Computed values

monoclinic CsNa3LiCa2Lu9O18 (space group Cm, No. 8) by DFT (r2SCAN) → atomic volume 15.3 A^3/atom
orthorhombic Zn2Be2Se3S (space group Pmn21, No. 31) by DFT (r2SCAN) → atomic volume 19.1 A^3/atom